Computed values

crystal & symmetry & experimental value & theory & remark & result \\
\hline
Y₃LuC₄Cl₄ & Cm, no. 8 & - & r2SCAN+rVV10 & - & transport spin polarisation Pt (negative for minority spin) 0.0 %; r.m.s. velocity on the Fermi surface 7.20 10⁵ m/s; minimum plasma energy ħω_p over all directions 0.22 eV; ρλ product 24.0 10⁻¹⁶ Ω m²; ρ × λ (best axis) 12.6 10⁻¹⁶ Ω m²; maximum plasma frequency over all directions 5.61 eV \\
CaNaSb & P4/nmm, no. 129 & - & r²SCAN & - & magnetic moment 0.0 μB/atom \\
Ru₂ThSi₂ & I4/mmm, no. 139 & - & r2SCAN, for the best-conducting or the mean polarisation & above a zero of ε1 at 1.71 eV that is too damped to count & Epl of the lowest plasmon mode (best-conducting or average polarization) 16.68 eV \\
Hg₂Sr & Imma, no. 74 & - & r²SCAN & - & calculated density 9.54 g/cc; decomposition energy ΔEd (compound minus competing phases) -45 meV per atom; cohesive energy (E_coh) 1.47 eV/atom; density of states at the Fermi level 0.58 per eV per atom \\
Cu₂SeS & P3m1, no. 156 & - & r²SCAN & - & ΔEf -0.1 eV/atom \\
Rb2Hg3Cl4 & I4/mmm & - & r²SCAN & - & ΔEf -1.2 eV/atom \\
CrRbSCl & P4/nmm, no. 129 & - & r2SCAN+rVV10, averaged at 300 K & - & average hole effective mass 5.84 m_0 \\
HfAs & P6₃/mmc, no. 194 & - & GGA-PBEsol & - & ρph(300 K) along the most conductive axis 25.23 μΩ cm; ratio of the largest to the smallest principal resistivity 1.71; phonon contribution to the electrical resistivity at 77 K (Ziman formula) 6.61 μΩ cm; phonon-limited TCR at 300 K 0.35 % per K; Drude relaxation time at 300 K 8.4 fs; ħω_p (PBEsol) 4.08 eV \\
cesium silver bismuth chloride double perovskite & - & band gap 2.77 eV (elpasolite (double perovskite), powder, indirect) & HSE06+D3 & - & calculated electronic band gap 2.8 eV \\
Pd₂SrGe₂ & I4/mmm, no. 139 & - & GGA-PBEsol & - & logarithmic average phonon frequency ω_log 9.0 meV; defect-free London length λL 48 nm; ξ_clean 190 nm; relative spread of the superconducting gap Δk across the Fermi surface 61 %; twice the first moment of the Eliashberg function α²F(ω) 112 meV² \\
SnClF & Pnma & - & r²SCAN & - & r2SCAN-calculated ε_inf 3.91 \\
AuTcSc₂ & P4/mmm, no. 123 & - & r²SCAN & - & ΔEf -0.6 eV/atom \\
In₂IrLi & Fm-3m, no. 225 & - & linear response in PBEsol & - & EPC constant λ 0.38 \\
HfBa₂PoO₆ & C2/m, no. 12 & - & GGA-PBEsol & - & magnetic moment 0.0 μB/atom \\
α-lead tetrafluorostannate & - & - & r²SCAN & - & volume 16 Å3/atom \\
Ga8S9 & P-3m1 & - & r²SCAN & - & electronic dielectric constant 5.62; lowest optical phonon frequency at Γ 6 1/cm; highest optical phonon frequency for q → 0 including the nonanalytic term 452 1/cm \\
ZrHg₄Cl₆ & P-31m, no. 162 & - & r2SCAN+rVV10 & - & magnetic moment 0.0 μB/atom \\
Ru₃P₂ & Pn-3m, no. 224 & - & r²SCAN & - & magnetic moment 0.0 μB/atom \\
TiCa₂O₄ & Pmc2₁, no. 26 & - & r²SCAN & - & calculated smallest valence-to-conduction band separation at the same k-point 2.96 eV \\
AuSiAs & Cc, no. 9 & - & optB86b-vdW & - & calculated density 8.08 g/cc; decomposition energy ΔEd (compound minus competing phases) -73 meV per atom \\
PdCs₂H₄ & I4/mmm, no. 139 & - & r²SCAN & - & highest zone-centre vibrational wavenumber excluding the longitudinal-optical (LO) shift 1862 1/cm; ν (strongest IR line) 1493 1/cm; relative contribution of the strongest band to the total infrared intensity 87 %; integrated intensity of the strongest infrared band 3510 km/mol per formula unit; volume-normalised total infrared band strength 23.22 km/mol per Å³ \\
ZnAgLuS₃ & R3m, no. 160 & - & r²SCAN & - & magnetic moment 0.0 μB/atom \\
tetragonal diplatinum silicide & - & - & r²SCAN & - & r2SCAN electron-phonon resistivity at 300 K in the lowest-resistivity direction 3.52 μΩ cm; maximum-to-minimum directional resistivity ratio from the r²SCAN functional 1.32; Ziman resistivity ρe-ph at T = 77 K (r²SCAN) 0.79 μΩ cm; phonon-limited TCR at 300 K 0.36 % per K; electron transport lifetime τtr at 300 K (Drude model, r2SCAN) 21.2 fs; unscreened plasma frequency ωp from the r²SCAN functional 7.41 eV \\
Lu₂NCl₂ & P-3m1, no. 164 & - & rev-vdW-DF2 & - & volume 19 Å3/atom \\